Formula & Case & Method & Remark & Standard Gibbs free energy change at 25 °C [kJ mol⁻¹] \\
\hline
aqueous conversion of [Bi(HO2)(OH)(H2O)3]⁺ (roughly square pyramidal, singlet, ligand bound by 1 O, protonated at O) to [Bi(HO2)(OH)(H2O)4]⁺ (octahedral, singlet, ligand bound by 1 O, protonated at O) & balanced by liquid water; ligand, in any protonation state: peroxide & ωB97M-V/SMD//B3LYP-D4 with no outer waters & not checked against measurements & 15.7 \\
the aqueous conversion of [Pb(NH2OH)2(H2O)3]²⁺ (roughly square pyramidal, singlet, ligand bound by 1 O on N and 1 amine N, protonated at O on N and amine N) to [Pb(NH2OH)2(H2O)2]²⁺ (seesaw, singlet, ligand bound by 1 O on N and 1 amine N, protonated at O on N and amine N) & balanced by liquid water; ligand, in any protonation state: hydroxylamine & ωB97M-V/SMD//B3LYP-D4 with no outer waters & not checked against measurements & -1.2 \\
aqueous conversion of [Hg(C2H3N3)(H2O)5]²⁺ (octahedral, singlet, ligand bound by 1 ring N, protonated at ring N) to [Hg(C2H3N3)(H2O)3]²⁺ (tetrahedral, singlet, ligand bound by 1 ring N, protonated at ring N) & balanced by liquid water; ligand, in any protonation state: 1,2,4-triazole & PBE0-D3(BJ)/SMD//B3LYP-D4 with no outer waters & not checked against measurements & -4.9 \\
the aqueous conversion of [In(OH)3(H2O)3] (octahedral, singlet) to [In(OH)3(H2O)2] (trigonal bipyramidal, singlet) & balanced by liquid water & PBE0-D3(BJ)/SMD//B3LYP-D4 with no outer waters & not checked against measurements & -8.6 \\
the aqueous conversion of [Ti(C3H3O4)2(OH)2(H2O)] (distorted octahedral, singlet, ligand bound by 3 carboxyl O, protonated at carboxyl O ×2) to [Ti(C3H2O4)(C3H3O4)(OH)(H2O)2] (octahedral, singlet, ligand bound by 3 carboxyl O, protonated at carboxyl O) & balanced by liquid water; ligand, in any protonation state: malonate & LC-ωPBE-D3(BJ)/SMD//B3LYP-D4 with no outer waters & not checked against measurements & 2.7 \\
aqueous conversion of [MoO2(C2H2O3)(OH)(H2O)]⁻ (distorted octahedral, singlet, ligand bound by 1 alcohol O and 1 carboxyl O) to [MoO2(C2H2O3)(OH)]⁻ (square pyramidal, singlet, ligand bound by 1 alcohol O and 1 carboxyl O) & balanced by liquid water; ligand, in any protonation state: glycolate & r2SCAN-D4/SMD//B3LYP-D4 with no outer waters & not checked against measurements & -5.9 \\
aqueous conversion of [Ga(HS)(H2O)5]²⁺ (octahedral, singlet) to [Ga(HS)(H2O)4]²⁺ (trigonal bipyramidal, singlet) & balanced by liquid water; ligand, in any protonation state: sulfide & LC-ωPBE-D3(BJ)/SMD//B3LYP-D4 with no outer waters & not checked against measurements & 15.2 \\
aqueous conversion of [Co(C2H4NO2)2(H2O)2] (octahedral, quartet, ligand bound by 2 amine N and 2 carboxyl O) to [Co(C2H4NO2)2(H2O)] (trigonal bipyramidal, quartet, ligand bound by 2 amine N and 2 carboxyl O) & balanced by liquid water; ligand, in any protonation state: glycinate & LC-ωPBE-D3(BJ)/SMD//B3LYP-D4 with no outer waters & not checked against measurements & 0.6 \\
aqueous conversion of [Y(C6H5O7)(H2O)5] (dodecahedral, singlet, ligand bound by 1 alcohol OH and 2 carboxyl O, protonated at coordinated alcohol O) to [Y(C6H5O7)(H2O)6] (capped square antiprismatic, singlet, ligand bound by 1 alcohol OH and 2 carboxyl O, protonated at coordinated alcohol O) & balanced by liquid water; ligand, in any protonation state: citrate & r2SCAN-D4/SMD//B3LYP-D4 with no outer waters & not checked against measurements & 13.3 \\
aqueous conversion of [Ti(C4H6NO4)(OH)3(H2O)] (distorted octahedral, singlet, ligand bound by 1 amine N and 1 carboxyl O, protonated at carboxyl O) to [Ti(C4H5NO4)(OH)2(H2O)] (octahedral, singlet, ligand bound by 1 amine N and 2 carboxyl O) & balanced by liquid water; ligand, in any protonation state: L-aspartate & LC-ωPBE-D3(BJ)/SMD//B3LYP-D4 with no outer waters & not checked against measurements & -22.4 \\
aqueous conversion of [Ca(C4H4O6)(H2O)5] (dodecahedral, singlet, ligand bound by 2 alcohol OH and 1 carboxyl O, protonated at coordinated alcohol O ×2) to [Ca(C4H4O6)(H2O)6] (capped square antiprismatic, singlet, ligand bound by 2 alcohol OH and 1 carboxyl O, protonated at coordinated alcohol O ×2) & balanced by liquid water; ligand, in any protonation state: L-tartrate & ωB97M-V/SMD//B3LYP-D4 with no outer waters & not checked against measurements & 13.5 \\
aqueous conversion of [Al(C10H12N2O8)]⁻ (distorted octahedral, singlet, ligand bound by 2 amine N and 4 carboxyl O) to [Al(C10H12N2O8)(H2O)]⁻ (octahedral, singlet, ligand bound by 2 amine N and 3 carboxyl O) & balanced by liquid water; ligand, in any protonation state: ethylenediaminetetraacetate & ωB97M-V/SMD//B3LYP-D4 with no outer waters & not checked against measurements & 25.8 \\
aqueous conversion of [Fe(C4H3O6)(H2O)3] (octahedral, sextet, ligand bound by 1 alcohol O and 2 carboxyl O, protonated at alcohol O) to [Fe(C4H3O6)(H2O)4] (octahedral, sextet, ligand bound by 1 alcohol O and 1 carboxyl O, protonated at alcohol O) & balanced by liquid water; ligand, in any protonation state: L-tartrate & r2SCAN-D4/SMD//B3LYP-D4 with no outer waters & not checked against measurements & 13.7 \\
aqueous conversion of [Hf(SO3)(OH)2(H2O)3] (pentagonal bipyramidal, singlet, ligand bound by 2 O) to [Hf(HSO3)(OH)3(H2O)2] (octahedral, singlet, ligand bound by 1 O, protonated at O) & balanced by liquid water; ligand, in any protonation state: sulfite & r2SCAN-D4/SMD//B3LYP-D4 with no outer waters & not checked against measurements & -3.6 \\
aqueous conversion of [Hf(C2H4NO2)2(OH)2(H2O)] (pentagonal bipyramidal, singlet, ligand bound by 2 amine N and 2 carboxyl O) to [Hf(C2H4NO2)(C2H5NO2)(OH)3(H2O)] (capped octahedral, singlet, ligand bound by 1 amine N and 2 carboxyl O, protonated at amine N) & balanced by liquid water; ligand, in any protonation state: glycinate & ωB97M-V/SMD//B3LYP-D4 with 12 explicit outer waters and a learned potential's vibrations & not checked against measurements; unsure by about 10 kJ/mol & 22.0 \\
aqueous conversion of [MnCl(H2O)5]⁺ (octahedral, sextet) to [MnCl(H2O)4]⁺ (trigonal bipyramidal, sextet) & balanced with H2O(l) & LC-ωPBE-D3(BJ)/SMD//B3LYP-D4 with no outer waters & not checked against measurements & 5.8 \\
the aqueous conversion of [In(C6H5O)(H2O)5]²⁺ (octahedral, singlet, ligand bound by 1 phenolic O) to [In(C6H5O)(H2O)6]²⁺ (pentagonal bipyramidal, singlet, ligand bound by 1 phenolic O) & balanced by liquid water; ligand, in any protonation state: phenolate & LC-ωPBE-D3(BJ)/SMD//B3LYP-D4 with no outer waters & not checked against measurements & 25.8 \\
aqueous conversion of [YCl2(OH)(H2O)4] (pentagonal bipyramidal, singlet) to [YCl2(OH)(H2O)3] (octahedral, singlet) & balanced with H2O(l) & PBE0-D3(BJ)/SMD//B3LYP-D4 with no outer waters & not checked against measurements & -6.0 \\
aqueous conversion of [WO2(HPO4)(H2PO4)(OH)(H2O)]²⁻ (distorted octahedral, singlet, ligand bound by 2 phosphoryl O, protonated at phosphoryl O ×3) to [WO2(H2PO4)(PO4)(H2O)]²⁻ (octahedral, singlet, ligand bound by 3 phosphoryl O, protonated at phosphoryl O ×2) & balanced by liquid water; ligand, in any protonation state: phosphate & r2SCAN-D4/SMD//B3LYP-D4 with no outer waters & not checked against measurements & 19.0 \\
the aqueous conversion of [TeCl(OH)3(H2O)2] (octahedral, singlet) to [TeCl(OH)3(H2O)] (square pyramidal, singlet) & balanced by liquid water & ωB97M-V/SMD//B3LYP-D4 with 12 explicit outer waters and a learned potential's vibrations & not checked against measurements; unsure by about 10 kJ/mol & 12.0 \\
aqueous conversion of [RuO2F2(OH)]⁻ (trigonal bipyramidal, triplet) to [RuO2F2(OH)]⁻ (trigonal bipyramidal, singlet) & - & ωB97M-V/SMD//B3LYP-D4 with no outer waters & not checked against measurements & 5.1 \\
aqueous conversion of [Ga(CH3S)(H2O)5]²⁺ (octahedral, singlet, ligand bound by 1 thiol S) to [Ga(CH3S)(H2O)4]²⁺ (trigonal bipyramidal, singlet, ligand bound by 1 thiol S) & balanced by liquid water; ligand, in any protonation state: methanethiolate & PBE0-D3(BJ)/SMD//B3LYP-D4 with no outer waters & not checked against measurements & 13.9 \\
aqueous conversion of [Cu(C5HF6O2)(H2O)2] (distorted tetrahedral, singlet, ligand bound by 2 carbonyl O) to [Cu(C5HF6O2)(H2O)] (T-shaped, singlet, ligand bound by 2 carbonyl O) & balanced by liquid water; ligand, in any protonation state: hexafluoroacetylacetonate & PBE0-D3(BJ)/SMD//B3LYP-D4 with no outer waters & not checked against measurements & -7.0 \\
aqueous conversion of [Nb(C4H4O6)(OH)3(H2O)] (distorted octahedral, singlet, ligand bound by 1 alcohol O and 1 carboxyl O, protonated at alcohol O and carboxyl O) to [NbO(C4H5O6)(OH)2(H2O)] (octahedral, singlet, ligand bound by 1 alcohol O and 1 carboxyl O, protonated at alcohol O and carboxyl O ×2) & balanced by liquid water; ligand, in any protonation state: L-tartrate & ωB97M-V/SMD//B3LYP-D4 with no outer waters & not checked against measurements & 14.7 \\